Crystal & Symmetry & System & Functional & Remark & Result \\
\hline
orthorhombic Al3W & Pmm2 & substitutional Ta impurity at the W site (TaW), 1 out of 8 & SCAN+rVV10 & doubtful: it includes the strain energy of another functional's geometry & energy of substitution -0.36 eV \\
trigonal PbCoRuO6 & P312 & - & r²SCAN-L & - & density of states within about 0.4 eV of the Fermi energy 0.466 states/eV per atom; spin polarisation near the Fermi level 37.05 %; largest local magnetic moment (spin contribution) 0.920 μB \\
monoclinic strontium magnesium diphosphate & C2 & - & r2SCAN & - & polycrystalline transverse sound velocity 3.753 km s⁻¹; θD from the mean sound velocity 542.1 K \\
monoclinic Zr5P2Se4 & C2/m & - & HSE06+D3(BJ) & - & density of states within about 0.4 eV of the Fermi energy 0.273 states/eV per atom \\
trigonal Al2Pd4Mg3(11-20) & P-3m1 & 8.7 Å thick layer & PBEsol & - & γ_surf 1.28 J m-2 \\
Ba5Ga2Al3Sn & P-6m2 & - & r2SCAN & - & density of states within about 0.4 eV of the Fermi energy 0.377 states/eV per atom \\
triclinic In3GaZn8La3 & P1 & large pair separation & r2SCAN & - & closest separation of the Ga atom pair 4.439 Å \\
Heusler MnFe2Al & Fm-3m & (110) surface, 6.0 Å film & vdW-DF-cx & not the ground state; doubtful: it includes the strain energy of another functional's geometry & γ_surf 3.18 J m-2 \\
monoclinic lithium metaplumbate(010) & C2/c & 9.3 Å thick layer & HSEsol & - & computed bandgap 2.84 eV \\
tetragonal PuSbTe(100) & P4/nmm & 4.3 Å thick layer & r2SCAN & - & electron affinity χ 5.06 eV \\
tetragonal RhMo4V5(101) & P4/mmm & 11.9 Å thick layer & HSE12s & - & E_vac − EF 3.55 eV \\
monoclinic Ga2In3P2Sb3 & C2 & neutral P on the Sb site (PSb) (site 1 of 2), pure-element reservoirs, 30-atom supercell & LDA & doubtful: it includes the strain energy of another functional's geometry & formation enthalpy 0.09 eV \\
orthorhombic barium zinc oxide & Cmcm & neutral Li interstitial (Li(i)), pure-element reservoirs, 32-atom supercell & r2SCAN & - & formation enthalpy 1.73 eV \\
trigonal Al2Ti6O(0001) & P-3m1 & 4.6 Å thick layer & HSE06 & - & computed bandgap 0.00 eV \\
tetragonal AlCu2AgS4 & I-42m & substitutional Cd impurity at the Al site (CdAl), 1 out of 4 & SOGGA11 & - & density of states within about 0.4 eV of the Fermi energy 0.699 states/eV per atom \\
orthorhombic NbSiC2 & Pmn21 & neutral Nb vacancy (VNb), periodic cell with 32 atoms & r2SCAN & - & density of states within about 0.4 eV of the Fermi energy 0.252 states/eV per atom \\
monoclinic ZrHf4S8Te2 & C2/m & - & r²SCAN+D3(BJ) & - & ΔHf -1.69 eV/atom \\
tetragonal Au3NiLa2Ge4 & P-4m2 & neutral Ge vacancy (VGe) (site 1 of 3), pure-element reservoirs, 30-atom supercell & r²SCAN+SOC & doubtful: it includes the strain energy of another functional's geometry & formation enthalpy 0.32 eV \\
tetragonal Pt8Ru & I4/mmm & substitutional Pd impurity at the Pt site (PdPt) (next to 10 Pt and 2 Ru), 1 out of 24 & HSE06 & - & density of states within about 0.4 eV of the Fermi energy 1.056 states/eV per atom \\
tetragonal Pd6TaCa & P4/mmm & neutral H interstitial (H(i)), pure-element reservoirs, 32-atom supercell & PBEsol & doubtful & formation enthalpy -0.40 eV \\
triclinic Sn4PdNi2 & P1 & - & MACE-MPA-0 (machine-learned potential) & - & ΔHf -0.31 eV/atom \\
K2PdNiH6 & P-3m1 & Cu substituting for Ni, 1 in 6 & HSE06 & - & energy of substitution 1.36 eV \\
tetragonal NiPd4Fe4 & I4/mmm & - & r²SCAN+rVV10 & - & computed bandgap 0.00 eV \\
trigonal Zr2N2Te & P-3m1 & neutral N vacancy (VN), pure-element reservoirs, 30-atom supercell & PET-MAD-S 1.6 (machine-learned potential) & - & formation enthalpy 3.51 eV \\